DFT results

crystal	space group	system	functional	remark	result
LaRhP	I41md	-0.8% uniaxial strain along [110]	MACE-MPA-0 (machine-learned potential)	without LO-TO splitting	ω_max(Γ) 259 1/cm
AlIn2AsSb2	I-4m2	biaxial ε∥ = +4.5%, (001) plane	DFT-PBEsol	-	volume per atom 31.8 Å³ per atom
zinc-blende CdS	-	+1.5% [110]/[001] shear strain	Stillinger-Weber (force field)	-	strain energy per atom 0.813 meV/atom; τ 0.698 GPa
CdAg2GeSeTe3	Cm	-	DFT-r2SCAN	-	volume per atom 30.7 Å³ per atom